[r²SCAN] Cs1 O9 S2 V1 (space group P2_1/c): energy above the convex hull = 0.0 meV per atom, cohesion energy = 4.70 eV per atom, density = 3.18 g/cm³